DFT results

Crystal  Method  Result
ClV⁺ in 3C-SiC with back Sn at (+2, −1, −2)% strain  Ours   (PBE, 216 sites)  ZFS parameter D 766.7 MHz; A_iso(¹³C, C1) 53.8 MHz; anisotropic hyperfine constant b of ¹³C at C1 22.1 MHz
VV⁰ in 3C-SiC with side Ge and back Sn at (+1.5, −1.3, −1)% strain  PBE spin-spin tensor  ZFS parameter D 1514 MHz; zero-field splitting parameter E 152 MHz
NV⁻ in diamond at (+1, +1, +1)% strain  Ours   (PBE, 216 sites)  ZFS parameter D 2158 MHz; anisotropic hyperfine constant b of ¹³C at C1 26.4 MHz